DFT results

compound & space group & case & functional & remark & result \\
\hline
single absorbed water molecule (intact H₂O or 2 OH) in bulk amorphous In-Ga oxide, In:Ga = 2:1 & - & at a site beside a void where it rests at charge 0 as two hydroxyls, with O bonded to Ga at 2.05 Å, In at 2.15 Å, In at 2.35 Å, and O bonded to Ga at 2.10 Å, In at 2.13 Å, In at 2.23 Å & HISS & a learned potential made the glass; not checked against measurements, and a related check on crystals missed; one site in one model & energy change on splitting the molecule into two hydroxyl groups -0.86 eV \\
tungsten disilicide & I4/mmm & 0.2 at% W above stoichiometry & r2SCAN + transition-state theory with r2SCAN vibrations & this method missed its lab check on diffusion in compounds; uses lower magnetic states in which it wasn't relaxed; may not be converged with the cell's size; a lower path may exist & local Arrhenius slope −k_B ∂ln D/∂(1/T) at 300 °C for net-transport, non-tracer D of W within the basal plane 1.24 eV; log10 D of W (D in cm²/s, net transport, not tracer) at 100 °C, perpendicular to the c axis -21.7; log10 D of W (D in cm²/s, net transport, not tracer) at 300 °C, perpendicular to the c axis -15.8; log10 D of W (D in cm²/s, net transport, not tracer) at 400 °C, perpendicular to the c axis -14.2; D_0 of W for net transport (not tracer), ⟂ c 1e-05 cm²/s; ΔV* for W diffusion ⊥ c (net transport, not tracer) 0.25 atomic volumes \\
a shorted capacitor of polar (Pca21) Hf0.5Zr0.5O2 (001) between Cu(111) electrodes & - & 8 cation planes thick, ordered alloy, fcc Cu strained to fit the film, abrupt single-domain model, polarization counted from cubic fluorite, polarized from bottom to top, with one O moved from the film's outermost layer into the electrode at the top interface, one per 79 Å², neutral cell & PBEsol with a finer k-mesh on r2SCAN+rVV10 geometries & the same calculation in r2SCAN+rVV10 missed its lab check & film-to-electrode O transfer energy ΔE 3.66 eV \\
La2Si2O7 in the amorphous state & - & one He atom, at one cell's bottleneck, in a ring of 2 La, 2 Si and 4 O atoms, centred 1.91 Å from the nearest atom of the undisturbed glass, closest contact He to O 2.24 Å & r2SCAN+rVV10 & a learned potential made the glass & jump length across the barrier 3.7 angstrom; largest shift in position of a glass atom from before to after the hop 0.9 angstrom; ΔE‡ for that one hop from the shallower to the deeper site (coarser settings) 0.29 eV; migration energy E_m for that individual jump from its deeper side, computed with coarser settings 0.83 eV \\
clean Ag(111) single-crystal surface & - & ordered monolayer of the phosphonic acid C6H2F5O3P (R-PO(OH)2 → RPO3H* + ½ H2, R = pentafluorophenyl), packing density 3.97 molecules/nm², 2 per supercell & optB88-vdW on rev-vdW-DF2 geometries & not checked against measurements & reaction energy per molecule relative to the uncoated surface and gas-phase molecules (negative = favorable) -1.84 eV \\
Ga diffusion along the Σ11 (113)[1-10] symmetric tilt grain boundary in fcc Rh & - & - & RPBE & the same calculation in r2SCAN missed its lab check & E_a along [1-10], with any defect formation energy included 2.15 eV; E_a along [33-2], with any defect formation energy included 2.86 eV; change in diffusion activation energy from bulk to boundary (direction of lowest activation energy) -0.98 eV; activation energy in the easiest direction minus the bulk value, plus the segregation energy -1.14 eV \\
hydroxylated α-cristobalite SiO2(101) (single silanols, 4.9 OH/nm²) & - & band of the torsion of OH bonded to B (mixed with the bend of OH bonded to Hf and Si; one mode per cell) at the reacting site after the step B-O-H* + Hf(NMe2)4 → B-O-Hf(NMe2)3* + HNMe2 (earlier: BCl3 binds at O-H and loses Cl as HCl, then H2O replaces the grafted group's Cl with OH, releasing HCl (twice)), simulation cell of 1.6 nm² & r2SCAN+rVV10 & such values missed their lab check in r2SCAN+rVV10; the product may have lower forms; less sure, as it couples to atoms that were held & harmonic normal-mode frequency 501 cm-1 \\
carbon & Fd-3m & Sb–vacancy pair moving on the C sublattice, path: the lowest for long-range travel, charge -1 & DFT-r2SCAN & depends on the cell's size; a rival form or path lies close; this method missed its lab check & activation energy for migration under hydrostatic strain, volume change -1.5% 10.321 eV; activation energy for migration under hydrostatic strain, volume change +1.5% 9.813 eV; migration energy at -2% biaxial strain in the (001) plane for the most favorable orientation 9.831 eV; migration energy at +2% biaxial strain in the (001) plane for the most favorable orientation 9.070 eV; minimum hopping barrier among orientations at ε = -1% under uniaxial stress σ ∥ [110] 9.892 eV; minimum hopping barrier among orientations at ε = +1% under uniaxial stress σ ∥ [110] 9.995 eV \\
intermediate of the gas-phase ligand exchange Rh(MeCp)(chd) + AlCl3 → Rh(chd)Cl + Al(MeCp)Cl2 & - & singlet, with both the old and the new bonds; chd: 1,3-cyclohexadiene & r2SCAN-D4//ωB97X-D3(BJ) & not checked against measurements & enthalpy relative to the separated reactants at 298 K -43.8 kJ mol⁻¹ \\
chlorine incorporated in place of oxygen in an amorphous In-Ga-O network (In-to-Ga ratio of 1 to 1) & - & on a host O site, original nearest neighbours Ga (1.84 Å), Ga (1.86 Å) and In (2.08 Å) & DFT-HSE06 & a learned potential made the glass; not checked against measurements; one site in one model; a lower form exists; includes a lasting rearrangement of the glass & Fermi level, counted upwards from the conduction band minimum, at which the ion takes two electrons and parts into a neutral O vacancy and a distant ion (charge +1) 0.50 eV \\
diamond cubic silicon & - & complex formed by a substitutional Te impurity and a substitutional Te impurity (Te_Si–Te_Si), spin magnetic moments of 1 and 0 μB in charge states +1 and 0, respectively & HSE06 + one-dimensional multiphonon theory & depends on the cell's size; other routes probably dominate; such values missed their lab check badly, and real capture can be far faster & direct NMP electron capture cross section, 300 K, charge state +1 2.4e-14 cm²; direct NMP electron capture cross section, 150 K, charge state +1 1.2e-14 cm²; direct NMP electron capture cross section, 450 K, charge state +1 3.6e-14 cm²; nonradiative electron capture coefficient at 300 K, direct multiphonon emission, for a center initially in charge state +1 5.1e-07 cm³/s; E_a of the electron capture cross section around 300 K, defect initially in charge state +1 0.03 eV \\
(-111) crystal plane of beta-phase ZrF4, as a surface & - & reaction Zr* + 4 F* + 2 H2(g) → Zr vacancy + ZrH2F2(g) + 2 HF(g) at a top Zr atom (originally bonded to 6 F), cell area 1.80 nm² & ωB97M-V//r2SCAN+rVV10 & r2SCAN+rVV10 missed its lab check on which materials etch & net reaction energy per atom removed 7.10 eV \\
amorphous InGaZnO4 with 6.9 OH groups/nm² & - & C atom (bonded to 3 H and In; C-In 2.20 Å) of intact adsorbed (3-dimethylaminopropyl)dimethylindium, surface coverage 0.86 nm⁻² & PBEsol ΔSCF on r2SCAN+rVV10 geometries & its lab check passed, but had no case like this; one small patch, and a learned potential made the glass; the surface is metastable, as it has a lower form; partly dissociated, with a bond stretched by over 18%; a bond of the surface opens & C 1s binding energy (referenced to the vacuum level of the adsorbate-free surface, calibrated to one measured line) 288.38 eV \\
In-Ga-Zn oxide (amorphous, 3:1:1 metal atomic ratio) & - & O atom (bonded to 1 In and 3 Zn; 3.60 Å from the defect) at an O vacancy with one H 4.0 Å away (charge -1; as H on metal; the missing O was bonded to 2 In and 2 Zn; the metals nearest to the vacant site are Ga at 1.6 Å, In at 1.6 Å, Zn at 2.1 Å, Ga at 3.2 Å and Zn at 3.4 Å) & HSE06 on r2SCAN geometries & such values missed their lab check; a learned potential made the glass; it may ionize in a larger cell; metals trap two of the electrons, and in HSE06 such forms are almost never as stable as charge +1; the sign means little, as η is near 1 & ¹⁷O NMR quadrupolar coupling parameter C_Q -0.92 MHz \\
amorphous Al2SiO5 & - & one Kr atom, at one cell's bottleneck, in a ring of 5 Al, 1 Si and 6 O atoms, centred 1.09 Å from the nearest atom of the undisturbed glass, closest contact Kr to Al 2.42 Å & r2SCAN+rVV10 & not checked against measurements; a learned potential made the glass; bonds of the glass change; counted from a lower form of the glass & diffusion barrier (highest point on the lowest-barrier path through the glass, relative to the lowest-energy site) 4.12 eV \\
•Si≡Si_2O centre near the interface of Si(001)/SiO2/Al:HfO2 & - & 0.4 Å into the Si from interface 4, the lower (001) face of Si against SiO2, total charge 0, reaction: Si• + H2 → Si-H + H & HISS + transition-state theory with a kT/h prefactor & one path at one site in one model; the released atom ends up bonded, not free; an end point may not be fully relaxed; the same calculation in HSE06 missed its lab check & log10 k_r (s⁻¹, ZPE-corrected, T = 125 °C) 3.1; log10 k_r (s⁻¹, ZPE-corrected, T = 400 °C) 7.4 \\
intact Al–O bond close to the Al2SiO5/GaN(0001) interface & - & 1.1 Å into the amorphous Al2SiO5 from interface 2, the N face, (000-1), of GaN against Al2SiO5, total charge 0, reaction: Al-O + H2 → Al-H + H-O & DFT-r2SCAN & one path at one site in one model; the bonds that change differ from those named; the products have a lower arrangement; not checked against measurements & reverse activation energy 0.64 eV; reaction energy, ΔE 0.65 eV \\
indium phosphide & P6_3mc & (10-10) facet, wurtzite, 18.0 Å thick slab, relaxed 1×1 surface cell, cleaved across an interlayer spacing of 2.41 Å, both faces terminated by In and P & DFT-r2SCAN & may be a surface state & energy to raise an electron from the highest filled state to the vacuum level 5.34 eV \\
wurtzite gallium nitride & P6_3mc & complex formed by a Sn dopant on a Ga site and a Cd dopant on a Ga site (Sn_Ga–Cd_Ga), charge +1, spin 1/2, about Cs symmetry, nucleus: N with 3 Ga at 1.90 to 1.92 Å and 1 Cd at 2.13 Å, 3.57 Å from the atom with the most spin, mean of 2 alike & r2SCAN on HSE06 geometries & in a test radical the isotropic part was over 25% off the all-electron value & isotropic part of the nitrogen-14 hyperfine tensor 3.24 MHz; ¹⁴N anisotropic hyperfine constant b (A∥ = a + 2b) 3.13 MHz \\
TaC & Fm-3m & free-standing 1.12 nm thick (100) film, 5 atomic layers, 300 K, current along [011] & DFT-r2SCAN & not checked against measurements & ballistic conductance per unit width G/W 14.9 G₀/nm; ballistic conductance per unit area 1.04 ×10¹⁵ S/m²; per-area ballistic conductance ratio (G/A)/(G/A)_bulk 0.965; CRTA conductivity divided by the bulk value at identical τ 0.841 \\
CuAl & C2/m & Cl at a vacancy of Al near Al on Cu's site, replacing one 2a Cu atom, cell with β = 125° & RPBE + defect scattering theory & not checked against measurements & direction-averaged residual resistivity per atomic percent in the dilute limit 16.8 μΩ cm per at.% \\
ring scission of cyclo[CCCHCHCHCH]* giving the open chain CCHCHCHCHC* on Si-terminated Mo5Si3(110) & - & - & optB88-vdW//rev-vdW-DF2 & the same calculation in rev-vdW-DF2 missed its lab check & barrier height from the adsorbed reactant to the transition state 1.61 eV \\
tungsten mononitride & Pm-3m & C interstitial (C_i), ground-state site, C–W coordination number 6, carbon uptake from CH4 with H2 evolution & r2SCAN+rVV10 on rescaled r2SCAN geometries & not checked against measurements & heat of solution without zero-point correction 1.37 eV; E_sol incl. r2SCAN ZPE 0.83 eV \\
clean TiN(100) surface after uptake of 16.8 S atoms/nm² & - & removal of one surface atom as Ti(g), cell area 0.71 nm² & rev-vdW-DF2//r2SCAN+rVV10 & not checked against measurements; a rebuilt layer, which a real surface needn't reach; an upper bound; the slab may be too thin & E_removal (easiest site found, any ligands from the surface) 10.90 eV \\